First-principles data

PBEsol run on Nb4FeCu [P4/mbm], 2 + 2 superlattice finished: DOS within ~0.4 eV of EF = 1.118 states/eV per atom
mBEEF run on tetragonal MnPd4Cu3 [P4/mmm] finished: DOS within ~0.4 eV of EF = 0.395 states/eV per atom, spin polarisation of the electronic states near the Fermi level = 1.21 %, maximum site-projected spin moment = 4.182 Bohr magnetons
r²SCAN run on monoclinic Ti4InPb [C2/m], 2:2 superlattice finished: DOS within ~0.4 eV of EF = 0.985 states/eV per atom
r²SCAN run on Co4Ni [Immm] finished: DOS within ~0.4 eV of EF = 0.887 states/eV per atom, spin polarisation of the electronic states near the Fermi level = -71.22 %, maximum site-projected spin moment = 1.886 Bohr magnetons